Computed values

At the r²SCAN level, BiAg₂O₃ [Pc, #7] shows a modulus of rigidity (Hill average) of 12.37 GPa, a polycrystalline Young's modulus (Hill) of 35.75 GPa, a Hill-averaged Poisson ratio of 0.445, a polycrystalline longitudinal elastic wave velocity v_l of 3.818 km s⁻¹, a transverse sound velocity v_t of the polycrystalline aggregate of 1.199 km s⁻¹ and an elastic-constant Debye temperature T_D of 164.1 K.